Computed values

DFT-r2SCAN predicts that Zr substituting for Ti in TiNb5 (C2/m) (1 in 4) has a mean density of states in a window of roughly ±0.4 eV centred on E_F of 1.395 states/eV per atom. DFT-PBEsol gives Ti2CuAl3 (P6_3/mmc) a minimum optical phonon frequency ω_min at the Γ point (imaginary modes negative) of 104.7 cm⁻¹. vdW-DF2 gives Ag2GeS2Te (010) (Imm2) (11.9 Å slab) an E_vac − E_CBM of 5.1 eV. DFT-PBEsol gives Al substituting for Pt in MnFe2Pt2Ni (P2/m) (1 in 16) a mean density of states in a window of roughly ±0.4 eV centred on E_F of 0.995 states/eV per atom, a net spin magnetisation per cell of 0.001 μ_B and a max. atomic spin moment m_s of 3.364 μ_B. r2SCAN+rVV10 gives a sheet of TiSn4S9Se (Cm) (1 layer) an E_vac − E_CBM of 5.8 eV. MACE-MPA-0 (machine-learned potential) gives Ag2Cu7 (100) (C2/m) (20.8 Å slab) a specific surface energy of 1.2 J/m2. DFT-r2SCAN gives LaScCu4 (10-10) (P6/mmm) (3.7 Å slab) (remark: doubtful) a mean density of states in a window of roughly ±0.2 eV centred on E_F of 0.860 states/eV per atom. DFT-PBEsol predicts that O substituting for N in Sc4N2Se3 (C2/m) (1 in every 6 substituted) has an energy of substitution of -2.9 eV. DFT-PBEsol predicts that LaAlNb2O8 (P2) has a V/N of 12 A^3/atom. DFT-PBEsol gives a neutral Zr-site vacancy (8-fold site) in Zr2Sb (I4/mmm) (cell size N_atoms = 30) a mean density of states in a window of roughly ±0.4 eV centred on E_F of 0.749 states/eV per atom. HSE12s gives a slab cut parallel to the (11-20) plane of Pd2AsTe (approximately 8 Å thick, with Se on the outermost Te sites) a calculated E_g of 0.0 eV. MS1 gives a neutral B vacancy in SrB2MnO6 (R-3) (40-atom cell, from the pure elements) (remark: doubtful: it includes the strain energy of another functional's geometry) a defect formation energy of 8.9 eV. DFT-r2SCAN gives In substituting for Sn in Zr5Sn3Si (P6_3/mcm) (1 in every 12 substituted) an a-axis lattice constant of 8.674 Å, a c-axis length of 5.884 Å, an average of the 13 shortest interatomic distances from the doping site of 3.228 Å and a volume change per atom of 0.114 %. DFT-HSE06 gives a neutral Zn-site vacancy (site 2 of 2) in AgCuZn2 (I-4m2) (cell size N_atoms = 36) a mean density of states in a window of roughly ±0.4 eV centred on E_F of 0.212 states/eV per atom. r2SCAN+D3(BJ) predicts that Sn substituting for Si in SiTe (Cmc2_1) (1 in every 24 substituted) has an a-axis lattice constant of 3.854 Å, a cell parameter along the b axis of 14.73 Å, a c-axis length of 4.087 Å, an average of the 4 shortest interatomic distances from the doping site of 2.672 Å and a volume change per atom of 1.337 %. DFT (LDA) predicts that NbCo4Ag (F-43m) has an elastic stiffness constant C44 of 115.4 GPa, a max. atomic spin moment m_s of 0.675 μ_B, a spin-orbit-induced magnetic anisotropy energy (positive for an easy axis) of 0.000 meV/atom, a magnetocrystalline anisotropy energy density (positive for an easy axis) of 0.000 MJ/m³, an orbital magnetic moment μ_L of the most magnetic species of 0.050 μ_B and a Hill-averaged Poisson ratio of 0.308.